Crystal; Case; Theory; Remark; Result
a shorted capacitor of polar (Pca21) Hf0.5Zr0.5O2 (001) between W(110) electrodes; 10 cation planes thick, ordered alloy, bcc W strained to fit the film, abrupt single-domain model, polarization counted from cubic fluorite; RPBE on r2SCAN+rVV10 geometries; "the same calculation in r2SCAN+rVV10 missed its lab check; includes any change in the interface's bonding"; electron barrier change ΔΦn upon polarization switching (away from the electrode minus toward it) -0.34 eV
orthorhombic (Pca2_1) ZrO2(001) ferroelectric capacitor with Ti-terminated TiN(111) electrodes at zero bias; d = 6 cation planes, B1-phase TiN strained to be commensurate with the film, one domain, abrupt junctions, P referred to the cubic fluorite parent phase; PBEsol on r2SCAN+rVV10 geometries; "the same calculation in r2SCAN+rVV10 missed its lab check; the film is so thin that its interfaces distort its middle; includes any change in the interface's bonding"; electron barrier change ΔΦn upon polarization switching (away from the electrode minus toward it) 0.23 eV
tetragonal BaTiO3(001) thin film (space group P4mm) with aluminum (001) top and bottom electrodes shorted together; 17 cation planes thick, ending in BaO, fcc Al strained to fit the film, abrupt single-domain model; RPBE on r2SCAN+rVV10 geometries; "the same calculation in r2SCAN+rVV10 missed its lab check; an electrode reconstructed; sensitive to spin; carriers spilled into the film in r2SCAN+rVV10, so barriers and fields reflect a pinned band edge, not the interface; rough, as the potential in the film isn't linear; includes any change in the interface's bonding"; electron barrier change ΔΦn upon polarization switching (away from the electrode minus toward it) 0.02 eV
a shorted capacitor of polar (Pca21) Hf0.5Zr0.5O2 (001) between Mo(110) electrodes; 8 cation planes thick, ordered alloy, bcc Mo strained to fit the film, abrupt single-domain model, polarization counted from cubic fluorite, with 1/2 O removed for each outermost cation at its top interface, at the bottom electrode; PBEsol with a finer k-mesh on r2SCAN+rVV10 geometries; "the same calculation in r2SCAN+rVV10 missed its lab check; includes any change in the interface's bonding"; electron barrier change ΔΦn upon polarization switching (away from the electrode minus toward it) 0.14 eV
tetragonal PbTiO3(001) thin film (space group P4mm) with platinum (001) top and bottom electrodes shorted together; 17 cation planes thick, ending in TiO2, fcc Pt strained to fit the film, abrupt single-domain model, with Sn in place of all the outermost cations at its top interface, at the top electrode; RPBE on r2SCAN+rVV10 geometries; "the same calculation in r2SCAN+rVV10 missed its lab check; carriers spilled into the film in r2SCAN+rVV10, so barriers and fields reflect a pinned band edge, not the interface; includes any change in the interface's bonding"; electron barrier change ΔΦn upon polarization switching (away from the electrode minus toward it) -1.55 eV
Pt(111)/w-Al0.67Sc0.33N(0001)/Pt(111) capacitor in short circuit; 8 cation planes thick, ordered alloy with zigzag chains of the rarer cation, fcc Pt strained to fit the film, abrupt single-domain model, with 1/3 N removed and 1/3 O added for each outermost cation at its top interface, at the top electrode; r2SCAN+rVV10; "this method missed its lab check; includes any change in the interface's bonding"; "electron barrier change ΔΦn upon polarization switching (away from the electrode minus toward it) 0.55 eV; change in electron barrier height on polarisation reversal (away from the electrode minus towards it, rescaled to a thick film) 0.55 eV; λ_eff of the electrode/film interface 0.023 Å"
orthorhombic (Pca2_1) ZrO2(001) ferroelectric capacitor with Mo-terminated MoN(0001) electrodes at zero bias; 8 cation layers thick, NiAs-type MoN strained to match the film, abrupt interfaces, single domain, polarization referenced to cubic fluorite; TASK on r2SCAN+rVV10 geometries; "the same calculation in r2SCAN+rVV10 missed its lab check; the electrode is strained by up to 7.6%; includes any change in the interface's bonding"; electron barrier change ΔΦn upon polarization switching (away from the electrode minus toward it) -0.76 eV
Al(111)/w-Al0.67Sc0.33N(0001)/Al(111) capacitor in short circuit; single-domain ordered-alloy slab with 16 cation planes, minority cations forming zigzag chains, fcc aluminum strained to fit the slab, atomically abrupt interfaces; r2SCAN+rVV10; "this method missed its lab check; an electrode reconstructed; includes any change in the interface's bonding"; "electron barrier change ΔΦn upon polarization switching (away from the electrode minus toward it) -0.21 eV; change in electron barrier height on polarisation reversal (away from the electrode minus towards it, rescaled to a thick film) -0.20 eV; λ_eff of the electrode/film interface -0.008 Å"
ferroelectric Pca2_1 ZrO2(001) film sandwiched between V(110) electrodes under short-circuit conditions; 8-cation-layer film, bcc-V strained to the film lattice, abrupt monodomain model, polarization referenced to the cubic fluorite phase; r2SCAN+rVV10; "this method missed its lab check; a band edge is near the Fermi level in r2SCAN+rVV10, so carriers may spill into the film; includes any change in the interface's bonding"; "electron barrier change ΔΦn upon polarization switching (away from the electrode minus toward it) 0.65 eV; change in electron barrier height on polarisation reversal (away from the electrode minus towards it, rescaled to a thick film) 0.78 eV; λ_eff of the electrode/film interface 0.064 Å"
a shorted capacitor of wurtzite AlN (0001) between O-ended RuO2(100) electrodes; 8 cation planes thick, rutile RuO2 strained to fit the film, single domain; spin-polarized r2SCAN+rVV10 on geometries relaxed without spin; "the same calculation in r2SCAN+rVV10 missed its lab check; an electrode reconstructed; an interface reacted; includes any change in the interface's bonding"; electron barrier change ΔΦn upon polarization switching (away from the electrode minus toward it) 1.50 eV
(0001)-oriented wurtzite AlN between short-circuited cobalt-terminated CoAl(001) electrodes; 8-cation-layer film, CoAl electrodes (CsCl structure) strained to the film's lattice, monodomain, sharp interfaces; LDA on r2SCAN+rVV10 geometries; "the same calculation in r2SCAN+rVV10 missed its lab check; includes any change in the interface's bonding"; electron barrier change ΔΦn upon polarization switching (away from the electrode minus toward it) 0.52 eV
orthorhombic (Pca2_1) HfO2(001) ferroelectric capacitor with N-terminated NbN(111) electrodes at zero bias; d = 8 cation planes, B1-phase NbN strained to be commensurate with the film, one domain, abrupt junctions, P referred to the cubic fluorite parent phase; PBEsol with a finer k-mesh on r2SCAN+rVV10 geometries; "the same calculation in r2SCAN+rVV10 missed its lab check; an electrode reconstructed; includes any change in the interface's bonding"; electron barrier change ΔΦn upon polarization switching (away from the electrode minus toward it) -0.92 eV
Pca2_1 ZrO2(111) ferroelectric capacitor with Al(111) electrodes under short-circuit boundary conditions; monodomain ferroelectric 6 cation layers thick, fcc Al strained to be commensurate with it, sharp interfaces, zero of polarization at cubic fluorite; TASK on r2SCAN+rVV10 geometries; "the same calculation in r2SCAN+rVV10 missed its lab check; includes any change in the interface's bonding"; electron barrier change ΔΦn upon polarization switching (away from the electrode minus toward it) -0.16 eV
a shorted capacitor of polar (Pca21) Hf0.5Zr0.5O2 (001) between Nb-ended NbN(111) electrodes; 8 cation planes thick, ordered alloy, rock-salt NbN strained to fit the film, abrupt single-domain model, polarization counted from cubic fluorite; spin-polarized r2SCAN+rVV10 on geometries relaxed without spin; "the same calculation in r2SCAN+rVV10 missed its lab check; an electrode reconstructed; includes any change in the interface's bonding"; electron barrier change ΔΦn upon polarization switching (away from the electrode minus toward it) 0.61 eV
orthorhombic (Pca2_1) Hf0.5Zr0.5O2(001) ferroelectric capacitor with Ti-terminated TiN(111) electrodes at zero bias; 8 cation planes thick, ordered alloy, rock-salt TiN strained to fit the film, abrupt single-domain model, polarization counted from cubic fluorite, with 1/6 O removed for each outermost cation at its top interface, at the bottom electrode; spin-polarized r2SCAN+rVV10 on geometries relaxed without spin; "the same calculation in r2SCAN+rVV10 missed its lab check; a band edge is near the Fermi level in r2SCAN+rVV10, so carriers may spill into the film; includes any change in the interface's bonding"; electron barrier change ΔΦn upon polarization switching (away from the electrode minus toward it) 0.28 eV
tetragonal (P4mm) PbTiO3(001) sandwiched between RuO2-terminated SrRuO3(001) electrodes under short-circuit conditions; 17 cation planes thick, ending in PbO, cubic perovskite SrRuO3 strained to fit the film, abrupt single-domain model, with Sr in place of all the outermost cations at its top interface, at the top electrode; LDA on r2SCAN+rVV10 geometries; "the same calculation in r2SCAN+rVV10 missed its lab check; carriers spilled into the film in r2SCAN+rVV10, so barriers and fields reflect a pinned band edge, not the interface; sensitive to spin; a band edge is near the Fermi level in r2SCAN+rVV10, so carriers may spill into the film; includes any change in the interface's bonding"; electron barrier change ΔΦn upon polarization switching (away from the electrode minus toward it) 1.58 eV
ferroelectric Pca2_1 Hf0.5Zr0.5O2(001) film sandwiched between Ni(110) electrodes under short-circuit conditions; idealized single-domain stack with sharp interfaces, ordered alloy film of 8 cation planes, its in-plane lattice imposed on cubic close-packed Ni, polarization taken as the change from cubic fluorite; LDA on r2SCAN+rVV10 geometries; "the same calculation in r2SCAN+rVV10 missed its lab check; includes any change in the interface's bonding"; electron barrier change ΔΦn upon polarization switching (away from the electrode minus toward it) -0.51 eV
a shorted capacitor of tetragonal (P4mm) PbTiO3 (001) between Al(001) electrodes; 17 cation planes thick, ending in PbO, fcc Al strained to fit the film, abrupt single-domain model; TASK on r2SCAN+rVV10 geometries; "the same calculation in r2SCAN+rVV10 missed its lab check; sensitive to the k-mesh; a band edge is near the Fermi level in r2SCAN+rVV10, so carriers may spill into the film; includes any change in the interface's bonding"; electron barrier change ΔΦn upon polarization switching (away from the electrode minus toward it) 0.49 eV
shorted ferroelectric capacitor with P4mm KNbO3(001) meeting the terminal Rh plane of RhAl(001) at both interfaces; 17 cation layers, KO-terminated, CsCl-type RhAl strained to match the film, abrupt interfaces, single domain; TASK on r2SCAN+rVV10 geometries; "the same calculation in r2SCAN+rVV10 missed its lab check; the electrode is strained by up to 5.6%; carriers spilled into the film in r2SCAN+rVV10, so barriers and fields reflect a pinned band edge, not the interface; includes any change in the interface's bonding"; electron barrier change ΔΦn upon polarization switching (away from the electrode minus toward it) 1.01 eV
tetragonal (P4mm) BaTiO3(001) sandwiched between RuO2-terminated SrRuO3(001) electrodes under short-circuit conditions; tFE = 25 cation layers, BaO-terminated, cubic perovskite SrRuO3 strained to the FE lattice, sharp interfaces, single domain; spin-polarized r2SCAN+rVV10 on geometries relaxed without spin; "the same calculation in r2SCAN+rVV10 missed its lab check; sensitive to spin; a band edge is near the Fermi level in r2SCAN+rVV10, so carriers may spill into the film; includes any change in the interface's bonding"; electron barrier change ΔΦn upon polarization switching (away from the electrode minus toward it) 0.85 eV
tetragonal (P4mm) BaTiO3(001) sandwiched between LaO-terminated LaNiO3(001) electrodes under short-circuit conditions; tFE = 17 cation layers, TiO2-terminated, cubic perovskite LaNiO3 strained to the FE lattice, sharp interfaces, single domain; RPBE on r2SCAN+rVV10 geometries; "the same calculation in r2SCAN+rVV10 missed its lab check; carriers spilled into the film in r2SCAN+rVV10, so barriers and fields reflect a pinned band edge, not the interface; includes any change in the interface's bonding"; electron barrier change ΔΦn upon polarization switching (away from the electrode minus toward it) 0.82 eV
ferroelectric Pca2_1 Hf0.5Zr0.5O2(001) film sandwiched between Re(0001) electrodes under short-circuit conditions; 8-cation-layer ordered-alloy film, hcp Re coherently strained to it, single domain, atomically abrupt interfaces, cubic fluorite as the polarization reference; RPBE on r2SCAN+rVV10 geometries; "the same calculation in r2SCAN+rVV10 missed its lab check; the electrode is strained by up to 5.5%; includes any change in the interface's bonding"; electron barrier change ΔΦn upon polarization switching (away from the electrode minus toward it) -0.56 eV
tetragonal PbTiO3(001) thin film (space group P4mm) with iridium (001) top and bottom electrodes shorted together; 17 cation planes thick, ending in PbO, fcc Ir strained to fit the film, abrupt single-domain model; RPBE on r2SCAN+rVV10 geometries; "the same calculation in r2SCAN+rVV10 missed its lab check; includes any change in the interface's bonding"; electron barrier change ΔΦn upon polarization switching (away from the electrode minus toward it) -0.17 eV
a shorted capacitor of polar (Pca21) Hf0.5Zr0.5O2 (001) between RuAl(110) electrodes; 6 cation planes thick, ordered alloy, CsCl-type RuAl strained to fit the film, abrupt single-domain model, polarization counted from cubic fluorite; RPBE on r2SCAN+rVV10 geometries; "the same calculation in r2SCAN+rVV10 missed its lab check; the film is so thin that its interfaces distort its middle; includes any change in the interface's bonding"; electron barrier change ΔΦn upon polarization switching (away from the electrode minus toward it) 0.08 eV